## orthorhombic HfO₂ (hafnia) (space group No. 29), Al_Hf-Al_Hf, charge -1, spin 1/2, about C1 symmetry, nucleus: Hf with 7 O at 2.05 to 2.31 Å, 3.56 Å from the atom with the most spin
HSE06 results
remark: this charge is never the stable one; the electron may be partly the host's own; the isotropic part lacks core polarization
¹⁷⁷Hf isotropic hyperfine parameter a_iso: -7.47 MHz
axial part (A∥ − A_iso)/2 of the ¹⁷⁷Hf hyperfine tensor: 0.43 MHz